DFT results

r²SCAN+D3(BJ) gives Cu4Ta3NbO12 (space group C2) an energy of mixing ΔE_mix (reference states: CuNbO3 and CuTaO3, both in space group C2/m) of 1.482 meV per atom.